| Compound | Case | Method | Remark | Thermodynamic charge-state transition energy (+3/+1) from the valence band top of GaN [eV] | Energy from the +3/+1 defect transition level up to the GaN CBM [eV] | +3/+1 trap level above the valence band edge of amorphous SiO2 [eV] | Trap depth below the conduction band of amorphous SiO2, +3/+1 transition [eV] |
|---|---|---|---|---|---|---|---|
| N vacancy near the interface of SiO2 deposited on the polar faces of GaN | d = 5.9 Å from interface 2 into GaN, (000-1) N-face of GaN abutting SiO2, NN: 4 Ga | DFT-HSE06 | one site in one model; not converged with the cell's size; an unsure charge correction; this method missed its lab check | 0.56 | 2.65 | 1.64 | 5.84 |